Si3N4 (space group P63/m), β-Si3N4-type structure, in tension along [2-1-10], other stresses relaxed / RPBE / true stress in tension at 1% strain: 3.13 GPa / true stress in tension at 2.5% strain: 7.89 GPa / true stress in tension at 5% strain: 15.8 GPa / true stress in tension at 7.5% strain: 23.5 GPa / true stress in tension at 10% strain: 30.8 GPa / true stress in tension at 12.5% strain: 37.5 GPa
TiN (space group Fm3̄m, cubic), uniaxial tension along [111] superimposed on a constant hydrostatic pressure of 8 GPa, other stress components relaxed, stress and strain relative to the hydrostatic state / RPBE (remark: past the first instability in r2SCAN) / true stress in tension at 20% strain: 72.5 GPa / true stress in tension at 22.5% strain: 79.2 GPa / true stress in tension at 25% strain: 85.3 GPa / true stress in tension at 27.5% strain: 90.7 GPa / true stress in tension at 30% strain: 95.6 GPa / true stress in tension at 32.5% strain: 99.6 GPa
AlN (space group P63mc), wurtzite structure, in uniaxial strain normal to (10-10), lateral lattice held / DFT-r2SCAN / true stress in tension at 1.2% strain: 4.85 GPa / true stress in tension at 3% strain: 11.8 GPa / true stress in tension at 6% strain: 22.4 GPa / true stress in tension at 9% strain: 31.6 GPa / true stress in tension at 12% strain: 39.2 GPa / true stress in tension at 15% strain: 44.8 GPa
Cu (space group Fm-3m), under a constant hydrostatic tension of 2 GPa, in tension along [100], other stresses relaxed, stress and strain counted from the hydrostatic state / RPBE (remark: past the first instability in r2SCAN) / true stress in tension at 42.5% strain: 18.8 GPa
Ir (space group Fm3̄m, cubic), uniaxial tension along [111] superimposed on a constant hydrostatic pressure of 8 GPa, other stress components relaxed, stress and strain relative to the hydrostatic state / RPBE (remark: past the first instability in r2SCAN) / true stress in tension at 10% strain: 43.7 GPa / true stress in tension at 12.5% strain: 47.8 GPa / true stress in tension at 15% strain: 49.7 GPa / true stress in tension at 17.5% strain: 50.4 GPa / true stress in tension at 20% strain: 50.3 GPa / true stress in tension at 22.5% strain: 49.1 GPa
W (space group Im3̄m, cubic), one-dimensional strain normal to (110), laterally clamped / DFT-PBEsol (remark: past the first instability in r2SCAN) / true stress in tension at 24% strain: 55.0 GPa / true stress in tension at 27% strain: 55.6 GPa / true stress in tension at 30% strain: 55.2 GPa / true stress in tension at 33% strain: 54.2 GPa
C (space group Fd-3m), under a constant hydrostatic pressure of 8 GPa, in tension along [100], other stresses relaxed, stress and strain counted from the hydrostatic state / DFT-PBEsol / true stress in tension at 1% strain: 10.6 GPa / true stress in tension at 2.5% strain: 26.3 GPa / true stress in tension at 5% strain: 51.7 GPa / true stress in tension at 7.5% strain: 75.8 GPa / true stress in tension at 10% strain: 98.4 GPa / true stress in tension at 12.5% strain: 119.6 GPa
Ge (space group Fd-3m), under a constant hydrostatic pressure of 8 GPa, in tension along [100], other stresses relaxed, stress and strain counted from the hydrostatic state / DFT-r2SCAN / true stress in tension at 1% strain: 1.18 GPa / true stress in tension at 2.5% strain: 2.99 GPa / true stress in tension at 5% strain: 6.06 GPa / true stress in tension at 7.5% strain: 9.28 GPa / true stress in tension at 10% strain: 12.3 GPa / true stress in tension at 12.5% strain: 15.2 GPa